Compound; Functional; Distance to the nearest Mo atom (at the easiest hop's saddle) [Å]; Height above the clean surface's outermost atom (at the easiest hop's saddle) [Å]; Bader charge (at the easiest hop's saddle) [e]; Magnitude of its Hirshfeld spin moment (at the easiest hop's saddle) [μB]
In_1 on Mo(110); r2SCAN+rVV10; 2.79; 2.37; 0.11; 0.00